Relaxed structures from a DFT study of SiHI2 adsorbed on Si-terminated Mo5Si3(110)

They can include metastable forms and reference structures, such as a clean host or a free molecule. Learned potentials proposed many of the starting structures, and made any amorphous part.

A slab (HI2Mo30Si25), relaxed in rev-vdW-DF2 with the first 21 atoms held:
58
Lattice="10.0396 0 0 -0.743 10.012 0 0 0 22.5" pbc="T T F"
Si 9.141 0.834 6
Si 7.344 2.503 6
Si 5.547 4.172 6
Si 3.75 5.84 6
Si 1.953 7.509 6
Si 0.156 9.178 6
Mo 6.842 0.161 7.01
Mo 1.4 1.508 7.01
Mo 3.248 3.498 7.01
Mo 7.846 4.845 7.01
Mo -0.346 6.835 7.01
Mo 4.251 8.183 7.01
Si 4.121 0.834 7.129
Si 0.527 4.172 7.129
Si 6.973 7.509 7.129
Mo 8.93 2.409 8.058
Mo 5.758 2.597 8.058
Mo 5.335 5.746 8.058
Mo 2.164 5.935 8.058
Mo 1.741 9.083 8.058
Mo 8.61 9.272 8.058
Mo 5.003 0.013 9.418
Si 0.783 0.843 9.398
Si 7.47 0.835 9.379
Si 3.865 4.162 9.386
Si 7.22 4.17 9.379
Mo -0.358 4.99 9.418
Mo 7.854 6.689 9.427
Si 0.279 7.511 9.379
Si 3.624 7.509 9.379
Mo 6.089 8.327 9.427
Mo 3.233 1.656 9.453
Mo 1.412 3.347 9.453
Mo 8.961 2.406 10.741
Mo 5.736 2.587 10.731
Mo 5.335 5.745 10.717
Mo 2.155 5.912 10.731
Mo 1.736 9.115 10.741
Mo 8.606 9.268 10.72
Mo 6.814 0.142 11.722
Mo 7.853 4.847 11.729
Mo -0.362 6.806 11.722
Mo 4.253 8.19 11.729
Si 4.144 0.811 11.812
Si 0.502 4.193 11.812
Si 6.969 7.505 11.835
Mo 1.375 1.481 11.929
Mo 3.275 3.527 11.86
Si 7.34 2.497 12.738
Si 1.947 7.504 12.737
Si 9.076 0.791 12.783
Si 5.584 4.183 12.776
Si 3.758 5.878 12.776
Si 0.118 9.11 12.783
H 1.416 1.536 13.761
Si 2.519 2.718 14.032
I 1.042 4.056 15.548
I 3.961 1.347 15.552

A slab (HI2Mo30Si25), relaxed in rev-vdW-DF2 with the first 21 atoms held:
58
Lattice="10.0396 0 0 -0.743 10.012 0 0 0 22.5" pbc="T T F"
Si 9.141 0.834 6
Si 7.344 2.503 6
Si 5.547 4.172 6
Si 3.75 5.84 6
Si 1.953 7.509 6
Si 0.156 9.178 6
Mo 6.842 0.161 7.01
Mo 1.4 1.508 7.01
Mo 3.248 3.498 7.01
Mo 7.846 4.845 7.01
Mo -0.346 6.835 7.01
Mo 4.251 8.183 7.01
Si 4.121 0.834 7.129
Si 0.527 4.172 7.129
Si 6.973 7.509 7.129
Mo 8.93 2.409 8.058
Mo 5.758 2.597 8.058
Mo 5.335 5.746 8.058
Mo 2.164 5.935 8.058
Mo 1.741 9.083 8.058
Mo 8.61 9.272 8.058
Mo 5.008 0.018 9.424
Si 0.778 0.833 9.374
Si 7.472 0.831 9.376
Mo 3.244 1.66 9.423
Mo 1.412 3.357 9.425
Si 3.871 4.178 9.378
Si 7.234 4.184 9.383
Mo 7.861 6.69 9.444
Si 0.264 7.497 9.412
Si 3.625 7.507 9.378
Mo 6.094 8.329 9.426
Mo -0.353 5 9.453
Mo 8.944 2.429 10.714
Mo 5.765 2.593 10.723
Mo 5.362 5.762 10.72
Mo 2.123 5.943 10.748
Mo 1.754 9.097 10.694
Mo 8.617 9.241 10.743
Mo 6.843 0.133 11.723
Mo 1.423 1.564 11.714
Mo 3.239 3.509 11.729
Mo 4.291 8.204 11.721
Si 4.127 0.843 11.828
Si 0.522 4.184 11.825
Si 6.985 7.5 11.822
Mo 7.817 4.782 11.858
Mo -0.323 6.892 11.951
Si 9.159 0.843 12.725
Si 3.751 5.859 12.732
Si 7.334 2.421 12.769
Si 5.493 4.177 12.75
Si 2.032 7.581 12.76
Si 0.231 9.287 12.752
Si 8.271 4.546 14.275
I 9.338 6.886 14.848
H 9.334 3.696 14.91
I 6.376 4.308 15.958
